DFT results

Formula  Symmetry  Method  Result
Zr2PtGa3 intermetallic  Fmmm  DFT-r2SCAN  states at the Fermi level per eV per atom of its element (Zr 4d) 0.77; states at the Fermi level per eV per atom of its element (Pt 5d) 0.33; states at the Fermi level per eV per atom of its element (Ga 4s) 0.010; states at the Fermi level per eV per atom of its element (Ga 4p) 0.12
Ba4PdZn3 intermetallic  Pmm2  DFT-r2SCAN  states at the Fermi level per eV per atom of its element (Ba 5d) 1.09; states at the Fermi level per eV per atom of its element (Pd 4d) 0.11; states at the Fermi level per eV per atom of its element (Zn 3d) 0.005
Nb6RuIr  Pm-3  DFT-r2SCAN  states at the Fermi level per eV per atom of its element (Nb 4d) 0.49; states at the Fermi level per eV per atom of its element (Ru 4d) 0.39; states at the Fermi level per eV per atom of its element (Ir 5d) 0.32
B1 Ba1 Ge1 Rh3  Cmcm  DFT-r2SCAN  states at the Fermi level per eV per atom of its element (Ba 5d) 0.14; states at the Fermi level per eV per atom of its element (Rh 4d) 0.37; states at the Fermi level per eV per atom of its element (Ge 4s) 0.029; states at the Fermi level per eV per atom of its element (Ge 4p) 0.29; states at the Fermi level per eV per atom of its element (B 2p) 0.16